Crystal & Case & Functional & Remark & Result \\
\hline
amorphous TiO$_{2}$ surface bearing 4.1 OH groups per nm² & reaction O-H* + TiCl4 → O-TiCl3* + HCl at a full inhibitor layer of aniline (bound by aniline + OH* → C6H6N* + H2O; 2.7 per nm²), lateral cell area: 1.46 nm² & r2SCAN+rVV10 & one patch of a glass that a learned potential made & reacting H···Cl separation at the transition state 1.30 Å; reacting Ti···O separation at the transition state 1.95 Å; reacting O···H separation at the transition state 2.23 Å; reacting Ti···Cl separation at the transition state 3.38 Å \\
TaCl$_{5}$ adsorbate on an ε-TaN(10-11) slab with N termination & - & rev-vdW-DF2 & this method missed its lab check on binding energies & harmonic Gibbs free energy of adsorption at 10 Pa and 200 °C -2.77 eV; harmonic Gibbs free energy of adsorption at 10 Pa and 300 °C -2.49 eV; harmonic Gibbs free energy of adsorption at 10 Pa and 400 °C -2.22 eV \\
reaction Rh(cod)* + O* → Rh* + cyclo[CH(O)CH2CH2CHCHCH2CH2CH]* on Rh(211) & cod: 1,5-cyclooctadiene & harmonic transition-state theory on RPBE//rev-vdW-DF2 & the saddle has no imaginary mode on a rigid slab; the saddle is only one stage's, and another may be higher; DFT didn't follow the whole path & log10 of the forward rate constant in site⁻¹ s⁻¹ at 200 °C and unit coverages -20.4; log10 of the forward rate constant in site⁻¹ s⁻¹ at 300 °C and unit coverages -15.0; log10 of the forward rate constant in site⁻¹ s⁻¹ at 400 °C and unit coverages -11.1; log10 of the reverse rate constant in s⁻¹ at 300 °C, per site at unit coverages -3.4 \\
free-standing α-Al$_{2}$O$_{3}$(11-20) slab (corundum, R-3c) with 6 cation layers & reference cell for hkl: 4.8 × 4.8 × 13.0 Å, adsorbate loading per face: 4 HF per 36 Å² & r2SCAN+rVV10 & not checked against measurements; some molecules are loosely bound and turn easily; sensitive to the arrangement of H; the k-mesh can miss a band edge & E$_{vac}$ − E$_{VBM}$ averaged over both surfaces 8.07 eV; depth of the conduction band minimum below the vacuum level, averaged over both faces 1.11 eV; calculated VBM–CBM gap (counting any surface states) 6.96 eV \\